Computed values

Within DFT-r2SCAN, Dy2PdGeO6 (P-1, triclinic) (remark: 4f levels left out) is found to have a calculated band gap of 2.07 eV.

Within r²SCAN+U+rVV10, CoTa2O7 (P21/m, monoclinic) is found to have a calculated band gap of 1.45 eV.

Within r²SCAN+rVV10, Mg3O2S (C2/m) is found to have a calculated band gap of 3.62 eV.

Li6NI3 (Fm-3m, cubic) was studied in DFT-HSE06, where its calculated band gap equals 3.56 eV.

ordered Ta0.5Nb0.5S2 (Pmma, orthorhombic) was studied in DFT-HSE06, where its calculated band gap equals 0.51 eV.

Ba2PF (Pnma, orthorhombic) was studied in DFT-r2SCAN, where its calculated band gap equals 1.10 eV.

Within DFT-r2SCAN, Pr2Cd6O8(O2) (C2/m, monoclinic) (remark: 4f levels left out) is found to have a calculated band gap of 0.18 eV.

Within r²SCANh, Na2MgS2 (Ibam, orthorhombic) is found to have a calculated band gap of 4.02 eV.